{"compound": "SnGeTe2", "space_group": "C2", "system": "neutral vacancy on the Sn sublattice (V_Sn) (site 1 of 3), 36-atom cell, chemical potentials of the pure elements", "method": "hybrid DFT (HSE06)", "remark": "doubtful: it includes the strain energy of another functional's geometry", "formation energy [eV]": 1.03}
{"compound": "MgCdZn2O4", "space_group": "I-42m", "system": "neutral Zn-on-Cd antisite, 32-atom cell, from the pure elements", "method": "hybrid DFT (HSE06)", "formation energy [eV]": -1.00}
{"compound": "Ta3WMo8", "space_group": "P1", "system": "neutral Ta vacancy (site 2 of 3), 24-atom cell, from the pure elements", "method": "vdW-DF", "remark": "doubtful: it includes the strain energy of another functional's geometry", "formation energy [eV]": 3.35}
{"compound": "NiRb3O2", "space_group": "P4_12_12", "system": "neutral vacancy on the Rb sublattice (V_Rb) (4-fold site), 24-atom cell, chemical potentials of the pure elements", "method": "DFT (r2SCAN)", "formation energy [eV]": 0.48}